Simulation summary

[r2SCAN+rVV10] unsupported 3-cation-layer (001) slab cleaved from ferroelectric o-ZrO₂ (Pca21), polar axis c, bare, faces named by its polarization as cut (remark: not checked against measurements; the film left that phase as it relaxed, and what it became depends on the search): separation of cation layers 1 and 2 (layer 1 at the face with positive polarization charge) = 2.733 angstrom, separation of cation layers 2 and 3 (layer 1 at the face with positive polarization charge) = 2.730 angstrom
[r2SCAN+rVV10] a free-standing (011) film of 6 cation layers cut from polar orthorhombic (Pca21) Hf0.5Zr0.5O2, polar axis c, Hf and Zr in alternate planes, with 1 × (F⁻ added on the positive face and O replaced by F on the negative face) per 37 Å² cell (remark: not checked against measurements): separation of cation layers 1 and 2 (layer 1 at the face with positive polarization charge) = 1.390 angstrom, separation of cation layers 2 and 3 (layer 1 at the face with positive polarization charge) = 1.988 angstrom, separation of cation layers 3 and 4 (layer 1 at the face with positive polarization charge) = 1.721 angstrom, separation of cation layers 4 and 5 (layer 1 at the face with positive polarization charge) = 1.887 angstrom, separation of cation layers 5 and 6 (layer 1 at the face with positive polarization charge) = 1.604 angstrom
[r2SCAN+rVV10] free-standing (100) slab of antipolar orthorhombic (Pbca) HfO₂ with 6 cation layers, indexed on a 10.0 × 5.2 × 5.0 Å cell, with 2 × (O added as a peroxide) on each face per 26 Å² cell (remark: not checked against measurements): vertical distance from cation layer 1 to cation layer 2, counted from the face where the vacuum level is higher = 2.341 angstrom, vertical distance from cation layer 2 to cation layer 3, counted from the face where the vacuum level is higher = 2.688 angstrom, vertical distance from cation layer 3 to cation layer 4, counted from the face where the vacuum level is higher = 2.310 angstrom, vertical distance from cation layer 4 to cation layer 5, counted from the face where the vacuum level is higher = 2.680 angstrom, vertical distance from cation layer 5 to cation layer 6, counted from the face where the vacuum level is higher = 2.420 angstrom